Computed values

## NaKClI (R3m, #160), at 2 GPa
DFT-PBE results
lowest optical phonon at the zone centre (negative if imaginary): 82.70 cm⁻¹
mean electronic relative permittivity: 2.917

## In$_{4}$GaP$_{5}$ (R3m, #160)
MACE-MPA-0 (machine-learned potential) results
lowest optical phonon at the zone centre (negative if imaginary): 41.01 cm⁻¹

## Sc$_{2}$InBi$_{3}$ (P-6m2, #187)
PET-OMat-S (machine-learned potential) results
lowest optical phonon at the zone centre (negative if imaginary): 46.46 cm⁻¹

## antifluorite lithia
WC results
lowest optical phonon at the zone centre (negative if imaginary): 444.7 cm⁻¹

## CdBeZn$_{2}$Se$_{2}$Te$_{2}$ (Cmm2, #35)
SevenNet-0+D3(BJ) (machine-learned potential) results
lowest optical phonon at the zone centre (negative if imaginary): 44.67 cm⁻¹

## Na$_{4}$RhO$_{4}$ (I4/m, #87)
MACE-MPA-0 (machine-learned potential) results
lowest optical phonon at the zone centre (negative if imaginary): 131.3 cm⁻¹

## MgAl3 (Cmmm), -1.5% biaxial strain in the (001) plane
MACE-MPA-0 (machine-learned potential) results
lowest optical phonon at the zone centre (negative if imaginary): 96.35 cm⁻¹

## Rb$_{5}$CuSe$_{3}$ (P-62m, #189)
DFT-PBE results
lowest optical phonon at the zone centre (negative if imaginary): 24.89 cm⁻¹